Computed values

Calculations on PtTbSb in #216 with PBEsol yield a calculated band gap of 0.00 eV. With WC, we obtain for MnCrW2 in #225 (same cell size and shape as Nb2CrMn) a calculated band gap of 0.00 eV. With SOGGA, we obtain for ordered Zn0.2Hg0.8Se0.4Te0.6 in #119 ((001) biaxial strain, ε∥ = +1%, ε⊥ = 0) an energy relative to the unstrained cell of 1.836 meV/atom and a mean in-plane stress, positive in tension of 0.985 GPa. Calculations on Cu5PS4Cl2 in #38 with LDA yield a calculated band gap of 1.20 eV. With PET-OMat-S (machine-learned potential), we obtain for GaRu2Mn in #166 (+1.5% (10-10) biaxial strain) an energy relative to the unstrained cell of 7.360 meV/atom and a mean in-plane stress, positive in tension of 5.708 GPa. With r2SCAN, we obtain for PbCs2Ge2Te4 in #12 a lattice constant a of 18.57 Å, a lattice constant b of 4.320 Å, a lattice constant c of 9.580 Å, a density of 5.480 g/cm³, a mean distance to the nearest neighbour of 3.039 Å and a β of the conventional cell of 117.1 °. Calculations on Al2SSe2 in #109 (at 2 GPa) with HSE06 yield an onset of strong absorption (10 per μm) of 5.103 eV, a reflectance at 589 nm of 14.45 %, a refractive index at 589 nm of 2.227, an extinction coefficient at 589 nm of 0.000, a refractive index at 193 nm of 3.077 and an extinction coefficient at 193 nm of 1.719. With HISS, we obtain for VTiTa2O8 in #65 a volume of 11.1 Å³/atom.